Calculated properties

[r2SCAN+rVV10] Tl2ThF6 in P-62m: cell volume per atom = 17.1 Å3/atom
[r2SCAN+rVV10] orthorhombic Ga3Te2Se in Cmcm: heat of formation = -0.49 eV atom⁻¹
[r2SCAN+rVV10] orthorhombic Hf2CaSrO6 in Pmc2_1: shear elastic modulus = 99 GPa, Young modulus = 248 GPa
[PBEsol, with faces that a learned potential relaxed and DFT didn't] orthorhombic AlInSiS4 in I222: E_f (5 nm NP, from slabs relaxed by MLIP, not DFT) = -0.692 eV atom⁻¹
[r2SCAN+rVV10] tetragonal MgK2SiS4 in P4_2/mcm: density = 2.34 g/cm^3, formation energy with respect to competing phases = 76 meV per atom, cohesive energy (E_coh) = 3.93 eV atom⁻¹
[r2SCAN+rVV10] orthorhombic AgNa2As in Cmcm: bulk modulus = 34 GPa
[rev-vdW-DF2] rhombohedral Ga2S3 in R3m: interlayer sliding barrier = 1.99 meV Å⁻², interlayer slip barrier (harder-to-shear interface if there are two) = 1.99 meV Å⁻²
[r2SCAN] monoclinic ThBi2O4S in P2/m: density = 9.02 g/cm^3, formation energy with respect to competing phases = 31 meV per atom, cohesive energy (E_coh) = 5.30 eV atom⁻¹
[r2SCAN] orthorhombic Ho6AsP4 in Cmcm: cell volume per atom = 23.4 Å3/atom
[r2SCAN+rVV10] Nb4In2SnB2 in P-6m2: calculated E_gap = 0.00 eV
[r2SCAN] monoclinic Sc8CsGe2S8 in P2/m: cell volume per atom = 22.8 Å3/atom
[r2SCAN+rVV10] orthorhombic SnCdAs2 in Pbam: cell volume per atom = 28.6 Å3/atom
[r2SCAN+U+rVV10] CuGa3O5 in C2/m: bulk modulus = 185 GPa
[r2SCAN] hexagonal AuAgY2O4 in P-6m2: density = 6.88 g/cm^3, formation energy with respect to competing phases = 51 meV per atom, cohesive energy (E_coh) = 5.70 eV atom⁻¹
[r2SCAN] orthorhombic AuMnB in Cmcm: density = 12.01 g/cm^3, formation energy with respect to competing phases = 102 meV per atom, cohesive energy (E_coh) = 4.50 eV atom⁻¹, electronic DOS g(E_F) = 0.24 per eV per atom
[r2SCAN+U+rVV10] monoclinic Al5Cu5GeO12 in P2/m: bulk modulus = 169 GPa
[r2SCAN] tetragonal MoBeO4 in I-4: magnetization M = 0.00 Bohr magnetons per atom
[HSE06] orthorhombic Sc2GeO5 in Pnma: magnetization M = 0.00 Bohr magnetons per atom
[HSE06] orthorhombic CeSrBaO4 in Pnma: calculated E_gap = 3.47 eV
[HSE06] cubic Ca6GeO8 in Fm-3m: magnetization M = 0.00 Bohr magnetons per atom
[HSE06] rhombohedral YLa3Se6 in R-3: calculated E_gap = 3.24 eV
[r2SCAN] YScS3 in Pnma: density = 3.59 g/cm^3, formation energy with respect to competing phases = 12 meV per atom, cohesive energy (E_coh) = 5.69 eV atom⁻¹; vs experiment: YScS3 (orthorhombic, Pna21): density 3.63 g/cm³ (single crystal, X-ray density)
[r2SCAN] Chevrel-phase Mo3MgSe4(100) surface in P-1 (remark: may be polar): surface energy γ = 0.57 J/m2
[r2SCAN] trigonal V4Ca5O15(0001) surface in P321 (remark: perhaps lowered by a distortion): surface energy γ = 0.57 J/m2